Computed values

Task: estimate the r²SCAN result for tetragonal La4Ni3O10 (101).
Answer: surface energy γ 1.38 J/m²

Task: estimate the r²SCAN result for monoclinic Pb2BiIn3S8 (110) (space group C2/m, No. 12).
Answer: surface energy γ 0.31 J/m²

Task: estimate the r²SCAN result for cubic CaPtSi (100) (space group P213, No. 198).
Answer: surface energy γ 1.35 J/m²

Q: What does r²SCAN give for hexagonal Nb4As3Se (30-31) (space group P-6m2, No. 187)?
A: The surface energy γ is 1.78 J/m².

Task: estimate the r²SCAN result for the (100) surface of Lu2Sc2C3 (space group I213) (remark: may be polar).
Answer: surface energy γ 1.96 J/m²

Q: What does r²SCAN give for trigonal TbReCo (0001) (space group P3m1, No. 156)?
A: The surface energy γ is 1.75 J/m².

Task: estimate the r²SCAN result for orthorhombic ZnAl3As3S (010) (space group Pmn21, No. 31).
Answer: surface energy γ 0.47 J/m²

Q: What does r²SCAN give for rhombohedral PbTi2SnO6 (01-12) (space group R3m, No. 160)?
A: The surface energy γ is 0.64 J/m².

Task: estimate the r²SCAN result for monoclinic Pb2SnGeTe4 (201) (space group Cm, No. 8).
Answer: surface energy γ 0.24 J/m²

Task: estimate the r²SCAN result for orthorhombic GaO (011) (space group Aea2, No. 41) (remark: may be polar).
Answer: surface energy γ 1.32 J/m²

In experiments on Zr (α (hcp), P63/mmc), the mean surface energy is 1.9 J/m².
Task: estimate the r2SCAN+D4 result for the (30-31) surface of ω-Zr (space group P6/mmm).
Answer: surface energy γ 2.00 J/m²

Q: What does r²SCAN give for the (10-12) surface of ScBeB (space group P63/mmc)?
A: The surface energy γ is 1.92 J/m².

Task: estimate the r2SCAN+rVV10 result for orthorhombic Mg3Ga2Sb2TeSe2 (152) (space group Imm2, No. 44).
Answer: surface energy γ 0.58 J/m²

Task: estimate the r²SCAN result for monoclinic Hf3CN (131) (space group C2/m, No. 12).
Answer: surface energy γ 1.94 J/m²

Task: estimate the r²SCAN result for tetragonal In2AsSe (110) (space group P4/mmm, No. 123).
Answer: surface energy γ 0.34 J/m²

Q: What does r²SCAN give for monoclinic Gd2Si2O7 (10-1) (space group P21/c, No. 14)?
A: The surface energy γ is 0.73 J/m².

Q: What does GGA-PBEsol give for cubic PaAu2Sn (110) (space group Fm-3m, No. 225)?
A: The surface energy γ is 1.08 J/m².

Task: estimate the r²SCAN result for hexagonal Sc3Ni2In3 (0001) (space group P-62m, No. 189) (ISPIN = 1).
Answer: surface energy γ 1.45 J/m²

Q: What does r²SCAN give for the (13-2) surface of Ag2Ge2Sb2Se5S (space group Pc) (remark: perhaps lowered by a distortion)?
A: The surface energy γ is 0.26 J/m².

Q: What does r2SCAN+rVV10 give for orthorhombic RbKPdP2 (110) (space group Cmcm, No. 63)?
A: The surface energy γ is 0.36 J/m².

Task: estimate the r2SCAN+rVV10 result for orthorhombic Cs2CdGeSe4 (201) (space group Pca21, No. 29) (remark: perhaps lowered by a distortion).
Answer: surface energy γ 0.39 J/m²

Q: What does r2SCAN+rVV10 give for the (01-15) surface of LiSc3S4 (space group R-3m)?
A: The surface energy γ is 0.85 J/m².

Task: estimate the r²SCAN result for cubic LiScIrSb (210) (space group F-43m, No. 216).
Answer: surface energy γ 1.27 J/m²

Task: estimate the r2SCAN+rVV10 result for trigonal HfGe2N4 (0001) (space group P-3m1, No. 164).
Answer: surface energy γ 0.26 J/m²

Task: estimate the r2SCAN+rVV10 result for the (010) surface of CdSbAs (space group I212121).
Answer: surface energy γ 0.64 J/m²

Q: What does r²SCAN give for triclinic Fe3Al2Si3 (011) (space group P-1, No. 2) (ISPIN = 1)?
A: The surface energy γ is 2.11 J/m².

Task: estimate the r2SCAN+rVV10 result for the (31-4) surface of Ba8CuZnGa2N8 (space group C2/m).
Answer: surface energy γ 0.51 J/m²

Q: What does r²SCAN give for rhombohedral Na4YSb3Se8 (01-12) (space group R-3m, No. 166)?
A: The surface energy γ is 0.30 J/m².

Task: estimate the r2SCAN+U+rVV10 result for the (010) surface of CuNOF6 (space group C2) (remark: perhaps lowered by a distortion).
Answer: surface energy γ 0.11 J/m²

Q: What does r²SCAN give for orthorhombic MgPdSn (100) (space group Pnma, No. 62)?
A: The surface energy γ is 0.95 J/m².

Q: What does r²SCAN give for the (10-11) surface of Ta5Ir3O (space group P63/mcm)?
A: The surface energy γ is 2.54 J/m².

Q: What does r2SCAN+rVV10 give for monoclinic TiP2O7 (110) (space group Pc, No. 7) (remark: may be polar)?
A: The surface energy γ is 0.92 J/m².